Calculated properties

Crystal & Symmetry & Functional & Result \\
\hline
cubic perovskite NaOsO$_3$ & - & r2SCAN linear response & magnon bandwidth from linear-response theory 295 meV; Weiss temperature from linear-response exchange parameters -771 K; linear-response magnon speed 88.1 km s⁻¹ \\
cesium bismuth telluride CsBiTe$_2$ & R-3m, #166 & r2SCAN+rVV10 & density 6.14 g cm⁻³; ΔE vs. competing phases -25 meV/atom; cohesive energy 2.83 eV/atom \\
intermetallic Nb$_2$Ru & I4/mmm, #139 & r²SCAN & mean atomic volume 17 Å³/atom \\
NaAlTe2 & I4/mcm & r2SCAN+rVV10 & mean atomic volume 29 Å³/atom \\